Calculated properties

[BEEF-vdW] Nb₃Zn (Pm-3n, cubic): bulk modulus B0 = 157 GPa
[rVV10] MoV2S4Se2 (P-3m1): calculated density = 4.713 g/cc, mean nearest-neighbour distance = 2.429 angstrom, unit-cell parameter a = 3.304 angstrom, c = 18.04 angstrom, average of the 6 shortest interatomic distances from the Mo site = 2.457 angstrom